PBEsol with a finer k-mesh on r2SCAN+rVV10 geometries predicts that a shorted FeCAP made of (001)-oriented Pca21 Hf0.5Zr0.5O2 and (111)-oriented, tantalum-terminated TaN electrodes (8 cation planes thick, ordered alloy, rock-salt TaN strained to fit the film, abrupt single-domain model, polarization counted from cubic fluorite, with 1 O removed for each outermost cation at its top interface, polarized away from the top interface) (remark: not checked against measurements; an electrode reconstructed in the reference capacitor; includes any change in the interface's reconstruction) has an energy relative to the stoichiometric interface (O2 reference at 0 K, uncorrected) of 4.75 eV per O removed.
PBEsol on r2SCAN+rVV10 geometries predicts that a shorted capacitor of polar (Pca21) Hf0.5Zr0.5O2 (001) between O-ended RuO2(100) electrodes (8 cation planes thick, ordered alloy, rutile RuO2 strained to fit the film, abrupt single-domain model, polarization counted from cubic fluorite, with 1/2 O removed for each outermost cation at its top interface, polarized away from the top interface) (remark: not checked against measurements; an energy is sensitive to spin; the reference film became distorted at an interface; includes any change in the interface's reconstruction) has an energy relative to the stoichiometric interface (O2 reference at 0 K, uncorrected) of 2.30 eV per O removed.
spin-polarized r2SCAN+rVV10 on geometries relaxed without spin predicts that a shorted FeCAP made of (001)-oriented Pca21 HfO2 and (111)-oriented, titanium-terminated TiN electrodes (8 cation planes thick, rock-salt TiN strained to fit the film, abrupt single-domain model, polarization counted from cubic fluorite, with 1 O removed for each outermost cation at its top interface, polarized away from the top interface) (remark: not checked against measurements; an energy is sensitive to spin; includes any change in the interface's reconstruction) has an energy relative to the stoichiometric interface (O2 reference at 0 K, uncorrected) of 5.72 eV per O removed.
RPBE on r2SCAN+rVV10 geometries predicts that a ferroelectric Pca2_1 ZrO2(001) film sandwiched between W(110) electrodes under short-circuit conditions (8 cation planes thick, bcc W strained to fit the film, abrupt single-domain model, polarization counted from cubic fluorite, with 1 O removed for each outermost cation at its top interface, polarized toward the top interface) (remark: not checked against measurements; includes any change in the interface's reconstruction) has an energy relative to the stoichiometric interface (O2 reference at 0 K, uncorrected) of 3.99 eV per O removed.